Q: What does WC give for Zn₂SnGeN₄ in Pc, #7 (remark: doubtful: it includes the strain energy of another functional's geometry)?
A: The heat of formation is -0.2 eV per atom.

Q: What does r²SCAN give for La2InCd in P4/mmm?
A: The heat of formation is -0.5 eV per atom.